First-principles data

- La2PdAu3Zn4 in P-4m2: DFT (r2SCAN) interband ε2 (3 eV) 5.8, interband ε2 (5 eV) 6.6
- Ca2Au5Zn4 in Immm: DFT (r2SCAN) interband ε2 (3 eV) 5.3, interband ε2 (5 eV) 5.1
- BaAsF in C2/m: r2SCAN+rVV10 interband ε2 (3 eV) 5.2, interband ε2 (5 eV) 4.8
- Mg2Ni3In2 in R3m: DFT (r2SCAN) interband ε2 (0.5 eV) 46, interband ε2 (0.75 eV) 41, interband ε2 (1 eV) 44, interband ε2 (1.25 eV) 28, interband ε2 (1.5 eV) 19, interband ε2 (2 eV) 9.4